DFT results

An O atom (neighbours Zn at 1.96 Å (which has 5 O), In at 2.04 Å (5 O), In at 2.13 Å (6 O)) in InGaZnO4 in the amorphous phase (defect-free, quenched sample 1, rearranged to a lower-energy structure, broadened by 1 eV, energy axis aligned to the experimental ZnO peak) was studied in r²SCAN with a full core hole (remark: not checked against measurements; a learned potential made the glass), where its peak cross-section of the O K-edge absorption (1st of 2 peaks) equals 1.00 Mb and its peak cross-section of the O K-edge absorption (2nd of 2 peaks) equals 0.74 Mb.

An O atom (neighbours In at 2.11 Å (which has 5 O), In at 2.15 Å (5 O), In at 2.27 Å (6 O), In at 2.36 Å (6 O)) in In2O3 in the amorphous phase (pristine, quenched model 1, 1 eV broadening, energies calibrated against the measured ZnO peak) was studied in LAK with a full core hole on r²SCAN geometries (remark: not checked against measurements; a learned potential made the glass), where its peak cross-section of the O K-edge absorption (1st of 4 peaks) equals 0.94 Mb, its peak cross-section of the O K-edge absorption (2nd of 4 peaks) equals 0.80 Mb, its peak cross-section of the O K-edge absorption (3rd of 4 peaks) equals 0.81 Mb and its peak cross-section of the O K-edge absorption (4th of 4 peaks) equals 0.39 Mb.

An O atom (neighbours Ga at 1.78 Å (which has 4 O), In at 2.06 Å (6 O), In at 2.08 Å (5 O)) in amorphous oxide of In and Ga in the atomic ratio 3:1 (pristine, quenched model 4, 1 eV broadening, energies calibrated against the measured ZnO peak) was studied in r²SCAN with half a core hole (remark: not checked against measurements; a learned potential made the glass), where its peak cross-section of the O K-edge absorption (1st of 3 peaks) equals 1.02 Mb, its peak cross-section of the O K-edge absorption (2nd of 3 peaks) equals 0.81 Mb and its peak cross-section of the O K-edge absorption (3rd of 3 peaks) equals 0.59 Mb.

An O atom (neighbours Zn at 2.00 Å (which has 3 O), In at 2.09 Å (5 O), Zn at 2.17 Å (5 O), Zn at 2.19 Å (4 O); 2.9 Å from the defect) at an O vacancy (charge 0; the missing O was bonded to 2 In and 2 Zn; nearest metals In at 1.6 Å, Zn at 1.8 Å, Zn at 2.1 Å, In at 2.3 Å and Ga at 3.7 Å) in amorphous In-Ga-Zn oxide (In:Ga:Zn = 5:1:6) (1 eV broadening, energy scale calibrated to ZnO's measured peak) was studied in r²SCAN with half a core hole (remark: not checked against measurements; a learned potential made the glass), where its peak cross-section of the O K-edge absorption (1st of 4 peaks) equals 0.77 Mb, its peak cross-section of the O K-edge absorption (2nd of 4 peaks) equals 1.13 Mb, its peak cross-section of the O K-edge absorption (3rd of 4 peaks) equals 0.78 Mb and its peak cross-section of the O K-edge absorption (4th of 4 peaks) equals 0.48 Mb.